First-principles data

Within r2SCAN on HSE06 geometries, F on O's site next to Ta on Hf's site in HfZrO4 (Pc) (polar orthorhombic phase, Hf and Zr in alternate (001) planes, charge -1, spin 1/2, on the O site with 2 Hf and 2 Zr at a mean 2.19 Å, about C1 symmetry, nucleus: O with 1 Ta at 2.09 Å, 2 Zr at 2.09 to 2.10 Å and 1 Hf at 2.48 Å, 2.09 Å from the atom with the most spin) (remark: this charge is never the stable one) is found to have a quadrupole coupling eQVzz/h of ¹⁷O of -1.84 MHz and a net spin on the atom (in its Voronoi cell) of 0.058 electrons.

Within RPBE//r2SCAN+rVV10, the removal of one surface atom as YBr3(g) on Br-substituted bixbyite Y₂O₃(111) (initially bare, 6.2 O nm⁻² replaced, 2 Br for each) (surface area of 1.94 nm² per cell) (remark: not checked against measurements; a rebuilt layer, which a real surface needn't reach; an upper bound) is found to have a removal energy (at the easiest site found, with any ligands taken from the surface) of 1.08 eV.

An O atom (bonded to 1 Ga and 3 Zn; 2.64 Å from the defect) at an O vacancy with one H 2.3 Å away (charge -1; as H on metal; the missing O was bonded to 2 Ga and 1 Zn; the metals nearest to the vacant site are Ga at 1.6 Å, Ga at 1.8 Å, Zn at 2.5 Å, Zn at 2.9 Å and Zn at 3.3 Å) in amorphous oxide of Ga and Zn in the atomic ratio 1:5 was studied in LAK on r2SCAN geometries (remark: such values missed their lab check; a learned potential made the glass; metals trap two of the electrons, and in HSE06 such forms are almost never as stable as charge +1), where its quadrupole coupling C_Q of ¹⁷O equals -0.71 MHz.

the antipolar Pbca phase of Hf₀.₇₅Zr₀.₂₅O₂ with 3.12% Ge substitution on the cation sublattice (stress-free, Hf₂₃Zr₈GeO₆₄ SQS supercell, one configuration) was studied in r2SCAN+rVV10, where its mean Bader charge of Ge equals 2.48 e, its mean Bader charge of Hf equals 2.73 e, its mean Bader charge of Zr equals 2.69 e and its mean Bader charge of O equals -1.36 e.

the gas-phase protolysis WO2(CH3O)Cl + CH3OH → WO2(CH3O)2 + HCl was studied in PBE0-D3(BJ)//ωB97X-D3(BJ) (remark: the same calculation in ωB97M-V missed its lab check on transition metals' reaction enthalpies), where its reaction enthalpy at 298 K equals 13.5 kJ/mol.

the product complex of the gas-phase ligand exchange In(CH3)3 + BBr3 → In(CH3)2Br + BBr2CH3 (singlet) was studied in ωB97X-D3(BJ), where its In-C distance (bond that the reaction breaks) equals 3.97 Å, its In-C Mayer bond order (bond that the reaction breaks) equals 0.00, its B-Br distance (bond that the reaction breaks) equals 2.12 Å, its B-Br Mayer bond order (bond that the reaction breaks) equals 0.84, its In-Br distance (bond that the reaction forms) equals 2.69 Å and its In-Br Mayer bond order (bond that the reaction forms) equals 0.46.

The (Bi(Ge)–C(Ge)) defect complex in germanium (at the measured lattice, charge 0, spin 1/2, about C3v symmetry, nucleus: Ge with 4 Ge at 2.43 to 2.45 Å, 6.61 Å from the atom with the most spin, mean of 3 alike) was studied in PBEsol on HSE06 geometries, where its net spin on the atom (in its Voronoi cell) equals 0.015 electrons.

Within r2SCAN+rVV10, one He atom in a-SiOₓ (x = 1.5, Si₄₄O₆₆ model) (remark: not checked against measurements; the glass is a bond-switching model) is found to have a solution energy at the lowest site (from the free gas, negative if bound, median over 5 cells) of -0.05 eV and a solution energy at the lowest site with zero-point energy (from the free gas, negative if bound, median over 5 cells) of -0.03 eV.

Within PBEsol on r2SCAN geometries, one impact of a neutral 50 eV Ar atom on rearranged form of amorphous Si3N4 with F and NH (incident at 75° from the normal, on a line that passes 0.80 Å from H 0.7 Å above the top and 1.53 Å from N at the top, slab at 0 K) (remark: not checked against measurements; a longer run might end differently; one trajectory, not a mean; a learned potential made the glass) is found to have a lasting energy change (of the relaxed slab and whatever left it, at rest, over the untouched slab and the free projectile) of 2.56 eV.

The recoil ejection of SiBr from the surface of clean Si(100)-p(2×2) buckled-dimer surface after addition of 1.7 Br atoms per nm² (center-of-mass impulse on SiBr along the outward normal, with its Si atom 2.08 Å below the highest atom and 3 Si-Si bonds to the substrate, cell area 1.18 nm², T = 0 K) was studied in r2SCAN molecular dynamics (remark: this method missed its lab check on differences between elements' cohesive energies; a weaker kick already tears the group apart; the threshold for a recoil of one of its atoms alone could be quite different), where its threshold recoil energy equals 16.5 eV and its ratio of the threshold recoil energy to the frozen-atom removal energy equals 2.75.

The mean spectrum of 8 random O atoms in amorphous oxide of In and Zn in the atomic ratio 5:1 (quenched structure 2, no defects, broadening of 1 eV, energy axis shifted so the ZnO peak matches experiment) was studied in r2SCAN with a full core hole (remark: such values missed their lab check; a learned potential made the glass), where its onset of the O K-edge absorption (where the cross-section reaches 0.25 Mb) equals 531.34 eV, its centroid of the O K-edge absorption (over 528 to 548 eV) equals 538.38 eV, its peak energy of the O K-edge absorption (1st of 3 peaks) equals 533.3 eV, its peak energy of the O K-edge absorption (2nd of 3 peaks) equals 536.0 eV and its peak energy of the O K-edge absorption (3rd of 3 peaks) equals 537.9 eV.

the gas-phase oxidative addition Ir[MeNC(Me)NMe](CO)₂ + SiH₂Cl₂ → Ir[MeNC(Me)NMe](SiH₂Cl)Cl(CO)₂ (Me-amd: N,N'-dimethylacetamidinate) was studied in r2SCAN-D4//ωB97X-D3(BJ) (remark: the same calculation in ωB97M-V missed its lab check on transition metals' reaction enthalpies; the path may end in a higher isomer of the product), where its reaction enthalpy at 298 K equals -42.3 kJ/mol.

Within HSE06 on r2SCAN geometries, an O atom (neighbours Ga at 1.85 Å (which has 4 O), Ga at 1.90 Å (3 O), In at 2.14 Å (6 O); 2.48 Å from the defect) at an O vacancy with one H 2.3 Å away (charge 0; as H on metal; the missing O was bonded to 1 In and 2 Ga; the metals nearest to the vacant site are Ga at 1.7 Å, Ga at 2.0 Å, In at 2.2 Å, Zn at 3.1 Å and Ga at 3.2 Å) in amorphous In-Ga-Zn oxide (In:Ga:Zn = 1:4:1) (remark: not checked against measurements; a learned potential made the glass; this form is never the stable one in HSE06) is found to have an isotropic ¹⁷O hyperfine coupling of -30.1 MHz, a principal ¹⁷O hyperfine value (smallest in size) of -22.0 MHz, a principal ¹⁷O hyperfine value (middle in size) of -22.1 MHz and a principal ¹⁷O hyperfine value (largest in size) of -46.4 MHz.

Within GGA-PBEsol, the Co impurity in a Σ3 [1-10](112) symmetric tilt boundary of FCC Cu (substituted for Cu, areal solute concentration 1.6 atoms/nm²) (remark: the solute's site lies off the boundary plane) is found to have a magnetic moment of the Co solute of 1.30 μB.

Within HSE06 on r2SCAN+rVV10 geometries, rock-salt ZnO co-doped with 25 at.% Na and 25 at.% Al (cation basis) (stress-free, Zn₂₄Na₁₂Al₁₂O₄₈ SQS supercell, one configuration) (remark: the same calculation in r2SCAN+rVV10 missed its lab check) is found to have an energy relative to the wurtzite phase of 37.8 meV per formula unit.

Within HSE, Li on Ga's site next to Ti on Ga's site in β-Ga2O3 (C2/m) (charge +2, spin 3/2, on the Ga site with 4 O at a mean 1.84 Å and the Ga site with 6 O at a mean 2.00 Å, about Cs symmetry, nucleus: Ga with 6 O at 1.93 to 2.06 Å, 4.4 Å from the atom with the most spin, mean of 2 alike) (remark: the ground state is unsure; the isotropic part lacks core polarization) is found to have a principal ⁶⁹Ga hyperfine value (smallest in size) of -18.4 MHz, a principal ⁶⁹Ga hyperfine value (middle in size) of -18.8 MHz and a principal ⁶⁹Ga hyperfine value (largest in size) of -19.2 MHz.